crystal; symmetry; case; functional; volume [Å^3/atom]
trigonal TaNbSi3C5; P3m1; -2% uniaxial strain along [1-100]; r²SCAN; 11.8
rhombohedral MgVBr6; R-3; -; r²SCAN; 26.4